MACE-MPA-0 (machine-learned potential) predicts that a neutral O vacancy (site 3 of 8) in Cd3ZnSn2O8 (Pm) (28-atom cell, from the pure elements) has a formation energy of 3.73 eV.

PET-OMat-S (machine-learned potential) predicts that neutral antisite B on the N sublattice in NaSr4B3N6 (Im-3m) (28-site supercell, all Δμ = 0 relative to the elemental phases) has a formation energy of 5.37 eV.

PBEsol predicts that neutral antisite Cu on the Pd sublattice (next to 2 Bi, 2 Cu and 8 Pd) in Pd6CuBi (P4/mmm) (32-site supercell, all Δμ = 0 relative to the elemental phases) has a formation energy of 0.09 eV.

BEEF-vdW gives a neutral B vacancy (site 1 of 3) in Ta2NbMoB4 (Amm2) (24-site supercell, all Δμ = 0 relative to the elemental phases) (remark: doubtful: it includes the strain energy of another functional's geometry) a formation energy of 2.26 eV.

HSE06 gives a neutral Al vacancy in Ag6Al (R-3) (28-atom cell, Al-rich) (remark: doubtful: it includes the strain energy of another functional's geometry) a formation energy of 1.15 eV.

r2SCAN+SOC gives neutral antisite Zr on the vanadium sublattice in VZrCN (R-3m) (32-site supercell, all Δμ = 0 relative to the elemental phases) a formation energy of -1.68 eV.

r2SCAN gives a neutral Ag-on-Sb antisite in LiAg2SbS4 (I-4) (32-atom cell, from the pure elements) a formation energy of 3.47 eV.

PBEsol predicts that neutral O at an interstitial site in ordered Sn0.8Ge0.2Te (C2/m) (30-site supercell, all Δμ = 0 relative to the elemental phases) (remark: doubtful) has a formation energy of -1.06 eV.

r2SCAN predicts that a neutral Mo vacancy (site 1 of 2) in Ta3Nb2Mo2P7 (P3m1) (42-site supercell, all Δμ = 0 relative to the elemental phases) has a formation energy of 3.21 eV.

HSE06 predicts that a neutral Nb vacancy in CaTiNbIr2 (I-4m2) (25-site supercell, all Δμ = 0 relative to the elemental phases) (remark: doubtful: it includes the strain energy of another functional's geometry) has a formation energy of 3.37 eV.

r2SCAN+D3(BJ) predicts that a neutral S interstitial in Hf4ZrS9Se (P3m1) (45-atom cell, from the pure elements) has a formation energy of 1.26 eV.

rev-vdW-DF2 predicts that a neutral S vacancy (site 4 of 7) in ordered MoS1.75Te0.25 (P3m1) (36-site supercell, all Δμ = 0 relative to the elemental phases) (remark: doubtful: it includes the strain energy of another functional's geometry) has a formation energy of 3.34 eV.

HSE06 gives a neutral Ge interstitial in SnGeO2 (P4/nmm) (32-atom cell, from the pure elements) (remark: doubtful: it includes the strain energy of another functional's geometry) a formation energy of 4.11 eV.

HSE06 predicts that a neutral native Al interstitial in Mg9In2Al (P4/mmm) (48-site supercell, all Δμ = 0 relative to the elemental phases) (remark: doubtful: it includes the strain energy of another functional's geometry) has a formation energy of 1.50 eV.

r2SCAN gives a neutral La vacancy in La2Ir4CuAs3 (P-4m2) (30-atom cell, from the pure elements) a formation energy of 4.88 eV.

r2SCAN+D3(BJ)-ATM gives a neutral Ba vacancy (site 1 of 2) in Ba3Hf2ZrO9 (P-3m1) (45-site supercell, all Δμ = 0 relative to the elemental phases) a formation energy of 9.77 eV.

HSE06 predicts that a neutral Se vacancy (5-fold site) in SrLaAgSe3 (Cmcm) (36-atom cell, from the pure elements) (remark: doubtful: it includes the strain energy of another functional's geometry) has a formation energy of 3.44 eV.

OFR2 predicts that a neutral Se vacancy (next to 6 Sc) in CaSc4Se5 (C2/m) (30-atom cell, from the pure elements) (remark: doubtful: it includes the strain energy of another functional's geometry) has a formation energy of 4.11 eV.

r2SCAN predicts that a neutral O vacancy (site 3 of 4) in BaLaNiBiO6 (Cm) (30-site supercell, all Δμ = 0 relative to the elemental phases) has a formation energy of 0.81 eV.

HSE06 gives neutral B at an interstitial site in Ba2CaMg3 (P4/mmm) (24-site supercell, all Δμ = 0 relative to the elemental phases) (remark: doubtful: it includes the strain energy of another functional's geometry) a formation energy of 1.78 eV.

HSE06 gives a neutral Pd vacancy (site 1 of 5) in PtPd12Sn3 (P4/mmm) (32-atom cell, from the pure elements) (remark: doubtful: it includes the strain energy of another functional's geometry) a formation energy of 1.51 eV.

LDA gives neutral antisite vanadium on the Zn sublattice in V2ZnN (R-3m) (28-site supercell, all Δμ = 0 relative to the elemental phases) (remark: doubtful: it includes the strain energy of another functional's geometry) a formation energy of 0.15 eV.

r2SCAN gives a neutral S vacancy (site 1 of 2) in ordered CdS0.75Te0.25 (P-4m2) (32-site supercell, all Δμ = 0 relative to the elemental phases) a formation energy of 3.15 eV.

GAM predicts that a neutral Ti vacancy (site 2 of 2) in Cu2Ti3O8 (C2/m) (26-site supercell, all Δμ = 0 relative to the elemental phases) (remark: not the ground state; doubtful: it includes the strain energy of another functional's geometry) has a formation energy of 11.50 eV.

MACE-MPA-0 (machine-learned potential) predicts that neutral He at an interstitial site in NaCaLuH6 (P-6) (27-site supercell, all Δμ = 0 relative to the elemental phases) has a formation energy of 0.19 eV.

SevenNet-l3i5 (machine-learned potential) predicts that a neutral Sb vacancy (site 1 of 2) in Al8PAs5Sb2 (Cm) (48-site supercell, all Δμ = 0 relative to the elemental phases) has a formation energy of 2.11 eV.

HSE06 predicts that neutral antisite In on the Ag sublattice (site 3 of 4) in Ag9ZnIn2 (P4/mmm) (24-site supercell, all Δμ = 0 relative to the elemental phases) (remark: doubtful: it includes the strain energy of another functional's geometry) has a formation energy of 0.32 eV.

PBEsol predicts that a neutral Pt vacancy (next to 3 Co, 1 Ni and 8 Pt) in Co2Pt6Ni (Fmmm) (27-site supercell, all Δμ = 0 relative to the elemental phases) has a formation energy of 1.81 eV.

PBEsol predicts that a neutral Mo vacancy in MoPt3Ni3 (P6_3/m) (28-site supercell, all Δμ = 0 relative to the elemental phases) has a formation energy of 2.47 eV.

PET-OMat-S (machine-learned potential) predicts that a neutral Mo vacancy (site 1 of 3) in Mo7Ag (P4/mmm) (Mo-rich limit, 32-atom supercell) has a formation energy of 1.71 eV.

MS1 predicts that neutral antisite Te on the Sn sublattice in SrSn2Te3 (P-3m1) (24-site supercell, all Δμ = 0 relative to the elemental phases) (remark: doubtful: it includes the strain energy of another functional's geometry) has a formation energy of 1.81 eV.

PBEsol gives a neutral Cd vacancy (site 1 of 3) in ordered Cd0.5Zn0.5O (P3m1) (36-site supercell, all Δμ = 0 relative to the elemental phases) a formation energy of 4.56 eV.